sulvanite Cu3VS4 in P-43m, temperature: 300, grain: 50
functional: r2SCAN+rVV10
lattice thermal conductivity along c at 300 K by the Boltzmann equation in r2SCAN: 10.85 W/(m K)
share of the lattice thermal conductivity in r2SCAN with dispersion forces at 300 K that is left in grains of 50 nm: 28 %

Cu2AgP6 in P21/c
functional: r²SCAN
density: 4.60 g/cm³
cohesive energy: 3.57 eV/atom

K2NaTe2I in P63/mmc
functional: HSE06
computed least direct gap: 1.76 eV

Li8Cu8B9C30N9I16 in P2
functional: r2SCAN+rVV10
density: 3.83 g/cm³
energy above competing phases: 54 meV/atom
cohesive energy: 5.58 eV/atom

InGaS2 in P63mc
functional: HSE06 with spin-orbit coupling where it matters, over all directions
electron effective mass: 0.21 electron masses

LiLuSn in F-43m, temperature: 300, bands: hse06, carriers: holes, doping: 19
functional: phonons at Γ and the response to a field (r2SCAN)
static permittivity, as AMSET was given it: 15.6
polar phonon's effective energy: 22 meV

InGa2AlSb4 in P-42m
functional: r2SCAN+rVV10
bulk modulus: 53 GPa

Sm2B4O9(10-1) slab in P-1
functional: r²SCAN
surface energy: 0.87 J/m²

PbSe3 in P21/m
functional: r2SCAN+rVV10
density: 6.25 g/cm³
energy above competing phases: 93 meV/atom
cohesive energy: 3.04 eV/atom

HoYO2(O2) in Cm, temperature: 300, mass of: Ho, mass: 88.9
functional: Boltzmann equation in r2SCAN, with Ho's mass set to 88.9
share of the lattice thermal conductivity that is tunnelling between modes at 300 K by the Boltzmann equation in r2SCAN, with one element's mass changed: 1.13 %
share of the heat-carrying phonons' scattering that is by four-phonon collisions at 300 K by the Boltzmann equation in r2SCAN, with one element's mass changed: 3.7 %
free path beyond which half of the heat is carried at 300 K by the Boltzmann equation in r2SCAN, with one element's mass changed: 40.6 nm
lattice thermal conductivity along a at 300 K by the Boltzmann equation in r2SCAN, with one element's mass changed: 18.47 W/(m K)
lattice thermal conductivity along b at 300 K by the Boltzmann equation in r2SCAN, with one element's mass changed: 18.35 W/(m K)
lattice thermal conductivity along c at 300 K by the Boltzmann equation in r2SCAN, with one element's mass changed: 15.77 W/(m K)

Pd2HfS6 in P-3m1
functional: r2SCAN+rVV10
density: 5.24 g/cm³
energy above competing phases: 88 meV/atom
cohesive energy: 4.53 eV/atom

Ba2SrWO6 in P21/c
functional: an optimally tuned hybrid (PBE-based, with a spin-orbit correction)
computed excess of the least direct gap over the band gap, by the optimally tuned hybrid: 0.08 eV